Simulation summary

LiNbTe2 (P63/mmc) / SCAN0 / volume per atom 22.2 A^3/atom
Bi2S4Sr (R-3m) / rVV10 / second-order elastic constant C13 25.58 GPa / second-order elastic constant C33 47.99 GPa / second-order elastic constant C44 24.29 GPa / Poisson's ratio from the Hill-averaged bulk and shear moduli 0.258
AlGaN3Sc (I4mm) / DFT-PBEsol / frequency of the lowest Γ-point optical mode (negative values denote imaginary frequencies) 140.6 cm^-1
AgZn2Ga (R3m) / DFT-HSE06 / near-Fermi-level density of states (DOS, window half-width ≈ 0.2 eV) 0.266 states/eV per atom / ⟨v_F⟩ 10.32 10⁵ m/s